We ran r²SCAN+rVV10 on an unsupported (0001) nanosheet of 6 cation layers taken from the wurtzite polymorph of GaN (P6_3mc) (2×2 surface unit cell, area 35 Å², 1 F⁻ added to the positively charged face and an equal number of H⁺ to the negatively charged face) (remark: not checked against measurements; the relaxation didn't fully converge; without spin, though a triplet is lower in r2SCAN+rVV10; it may have no barrier to the lower form; only metastable) and found that its average F–cation distance of μ_1-F at the +P surface is 1.78 Å, its average Bader charge of F with 1 cation neighbour(s) at the positive polar face is -0.77 e, its average bond length d_avg of N coordinated to 4 metal atoms at the surface with positive polarization charge is 1.96 Å and its average Bader charge of N_4c on the P+ surface is -1.58 e.
When a freestanding (111)-oriented brookite (Pbca) TiO2 film 4 cation layers thick (reference cell for hkl: 9.2 × 5.4 × 5.1 Å, adsorbate loading per face: 4 HF per 74 Å²) is calculated with r²SCAN+rVV10 (remark: not checked against measurements), the average bond distance of surface fluorine coordinated by 1 cation is 1.80 Å, the avg. Bader charge of surface F (1-fold cation-coordinated) is -0.65 e, the mean d(M–F_2c) at the surface is 2.01 Å, the ⟨q_Bader⟩ of surface F_2c is -0.73 e, the mean d(M–O_2c) at the surface is 1.83 Å and the ⟨q_Bader⟩ of surface O_2c is -1.08 e.